Calculated properties

crystal, case, method, remark, initial-state O 1s binding-energy shift (relative to its element's mean in the defect-free film) [eV], initial-state O 1s binding-energy shift (relative to the same atom without the defect) [eV]
amorphous InGaZnO4 with a low mass density of 5.24 g cm⁻³, "O atom (bonded to 1 In, 1 Ga and 2 Zn; 3.61 Å from the defect) at interstitial H (charge -1; as a hydroxyl; nearest metals Ga at 2.5 Å, Ga at 2.7 Å, In at 2.7 Å, Ga at 3.3 Å and Zn at 3.3 Å)", r2SCAN, "not checked against measurements; a learned potential made the glass; metals trap two of the electrons, and in HSE06 such forms are almost never as stable as charge +1; includes a lasting rearrangement of the glass; without the cell's charged background, about 0.2 eV higher per unit of positive charge; with the core hole its sign may differ", 0.62, -0.15